Computed values

According to HSE06 on r2SCAN+rVV10 geometries, a vacuum-separated ZrO2 (101) slab containing 5 cation layers and constructed from the monoclinic structure (space group P21/c) (bare) (remark: this method missed its lab check; the k-mesh can miss a band edge) has an ionisation energy (from the bulk band edge, mean of both faces) of 7.13 eV.
At the one-shot HSE06 on r2SCAN+rVV10 orbitals and geometries level, a vacuum-separated HfO2 (-111) slab containing 5 cation layers and constructed from the monoclinic structure (space group P21/c) (with 5 H2O taken up on each face per 44 Å² cell) (remark: this method missed its lab check; some molecules are loosely bound and turn easily; sensitive to the arrangement of H; the k-mesh can miss a band edge) shows an ionisation energy (from the bulk band edge, mean of both faces) of 7.28 eV.
At the r2SCAN+rVV10 level, a slab model of the orthorhombic Pca21 Hf0.5Zr0.5O2 (111) surface (free-standing, 3 cation layers) (polar axis c, Hf and Zr in alternate planes, with 4 × (O replaced by 2 F) on each face per 45 Å² cell) (remark: not checked against measurements; it may have no barrier to the lower form; only metastable; the k-mesh can miss a band edge) shows an ionisation energy (polarization's positive face) of 9.48 eV, an ionisation energy (polarization's negative face) of 9.31 eV, an electron affinity (polarization's positive face) of 4.63 eV, an electron affinity (polarization's negative face) of 4.46 eV and a theoretical band gap (counting any surface states) of 4.85 eV.